Within r2SCAN, Sn-doped antipolar orthorhombic Pbca ZrO$_{2}$ with 37.5% of the cation sites occupied by Sn (zero stress, one Zr$_{20}$Sn$_{12}$O$_{64}$ special quasirandom structure (SQS)) (remark: not checked against measurements) is found to have a shortest edge of the pseudocubic cell of 5.031 Å, a middle edge of the pseudocubic cell of 5.088 Å and a longest edge of the pseudocubic cell of 5.239 Å.

interstitially incorporated Cu in amorphous Ta$_{2}$O$_{5}$ (q = +1, mean over supercells) was studied in PBEsol on r2SCAN geometries (remark: not checked against measurements; a learned potential made the glass), where its barrier to migrate 10 Å from its lowest site equals 0.85 eV.

Within PBEsol on r2SCAN geometries, 1/6[11$\bar{2}$](111) slip in palladium (Pd) (Fm$\bar{3}$m, no. 225) (2% in-plane biaxial compression) (remark: not checked against measurements) is found to have a unstable stacking fault energy (relaxed only along the normal) of 218 mJ/m² and a fault energy after the whole slip (relaxed only along the normal) of 144 mJ/m².

Within RPBE//rev-vdW-DF2, the elementary step CH$_{3}$CHC* + * → CH$_{2}$CHC* + H* on tetragonal MoSi$_{2}$(112) with Si termination (remark: the surface itself rearranges) is found to have an activation barrier from the adsorbed reactant of 0.60 eV.

A Zn atom (bonded to 4 O; to 5 O without the defect; 2.24 Å from the defect) at an O vacancy (charge 0; the missing O was bonded to 1 Ga and 3 Zn; nearest metals Ga at 1.4 Å, Zn at 1.7 Å, Zn at 2.0 Å, Zn at 2.2 Å and In at 2.9 Å) in amorphous 1:1:2 indium-gallium-zinc oxide was studied in r2SCAN (remark: not checked against measurements; a learned potential made the glass; with the core hole its sign may differ), where its initial-state Zn 1s binding-energy shift (relative to its element's mean in the defect-free film) equals 0.47 eV and its initial-state Zn 1s binding-energy shift (relative to the same atom without the defect) equals 0.49 eV.

loss of one I atom from adsorbed SiI$_{3}$ to the surface, forming SiI$_{2}$* and I*, on Si-terminated TaSi$_{2}$(10$\bar{1}$2) was studied in harmonic transition-state theory on rev-vdW-DF2 (remark: this method missed its lab check on barriers; the surface itself rearranges), where its log10 of the backward rate constant in s⁻¹ (300 °C, per site at unit coverages) equals 8.1.

polar orthorhombic (Pca21) Hf0.5Zr0.5O2 with Ga on 18.8% of the cation sites and compensating vacancies on 4.69% of the O sites (stress-free, one quasi-random Hf13Zr13Ga6O61 cell, uniform polarization reversal with oxygen crossing the cation planes, through Pbcm) was studied in HSE06 on r2SCAN+rVV10 geometries, where its theoretical band gap (at the transition state) equals 4.80 eV.

hexafluorobutadiene adsorbed on bare NiSi(010), in the setting Pnma, whose b is the shortest axis (molecularly adsorbed at 0.89 per nm²) was studied in rev-vdW-DF2 (remark: may include a relaxation of the slab itself; the thin slab distorts; the surface is metastable, as it has a lower form; at best metastable, as a reacted form is lower in r2SCAN+rVV10), where its shortest bond from adsorbate C to surface Si equals 1.98 Å.

Within HSE06, a N-on-O substitution (N$_{\mathrm{O}}$) in anatase titania (charge 0, spin 1/2, about C2v symmetry, nucleus: Ti with 5 O at 1.92 to 2.00 Å and 1 N at 1.98 Å, 1.98 Å from the atom with the most spin, mean of 2 alike) (remark: this charge is never the stable one) is found to have a principal ⁴⁷Ti hyperfine value (smallest in size) of 3.77 MHz, a principal ⁴⁷Ti hyperfine value (middle in size) of 4.02 MHz, a principal ⁴⁷Ti hyperfine value (largest in size) of 4.54 MHz and a core-polarization part of the isotropic ⁴⁷Ti hyperfine coupling of -1.38 MHz.

The band of the Si-O stretch of OH bonded to Si (mixed with the bend of OH bonded to Si; motion of the slab's own bonds; the higher in wavenumber of 2 such; one mode per cell) at the reacting site after the step O-H* + SiH3(NiPr2) → O-SiH3* + HNiPr2 on amorphous SiO2 with 4.1 OH per nm² (1.5 nm² cell) was studied in r2SCAN+rVV10 (remark: such values missed their lab check in r2SCAN+rVV10; one small patch, and a learned potential made the glass; the product may have lower forms), where its harmonic wavenumber equals 1054 cm-1 and its harmonic wavenumber with D in place of H equals 1023 cm-1.

A Zn atom (bonded to 6 O at 2.05 to 2.42 Å) in amorphous 3:1:2 indium-gallium-zinc oxide (defect-free quenched configuration #6) was studied in r2SCAN with semicore states (remark: such values missed their lab check; a learned potential made the glass), where its quadrupole coupling C_Q of ⁶⁷Zn equals 12.7 MHz.

A complex of H in an interstitial position and H in an interstitial position (H$_{\mathrm{i}}$–H$_{\mathrm{i}}$) in gallium(III) nitride (GaN) (charge 0, C3v symmetry, local vibrational mode: the 3rd highest of 3, mainly a rattling of the whole H2 molecule) was studied in PBEsol at r2SCAN's lattice, where its harmonic wavenumber equals 869 cm-1.

Within ωB97M-V//ωB97X-D3(BJ), the gas-phase dissociative electron attachment e⁻ + GaMe2(dmp) → GaMe2⁻ + dmp (dmp: 3-dimethylaminopropyl) (remark: not checked against measurements) is found to have a thermochemical threshold energy at 0 K of 2.86 eV.

The reaction SiH2(g) + CH3* → CH2(SiH3)* (insertion in a surface bond) at a surface Si atom at a step's edge on otherwise H-covered 4H-SiC(000-1) with bilayer steps (a neighbouring Si bears H, 2.62 nm² cell) was studied in r2SCAN+rVV10, where its length of the new Si-C bond in the product equals 1.87 Å and its length of the new Si-H bond in the product equals 1.49 Å.

Within RPBE//rev-vdW-DF2, *AlH$_{3}$Cl → *AlH$_{3}$ + *Cl on the Al/Ni-terminated NiAl(110) facet (remark: no saddle was found on the path; the top lies below the separated reactants or products) is found to have an energy of the proposed path's top above the adsorbed reactant of 0.71 eV.

Within ωB97X-D3(BJ), gaseous W(C6H6)(CO)2 (name: (benzene)dicarbonyltungsten) is found to have a Hirshfeld charge on the W atom of 0.19 e, a Hirshfeld charge on the benzene ligand of 0.06 e and a Hirshfeld charge on each carbonyl ligand of -0.12 e.